Computed values

A (130) slab of Mo2Nb7 in Immm was studied in r2SCAN, where its surface formation energy equals 2.6 J m⁻².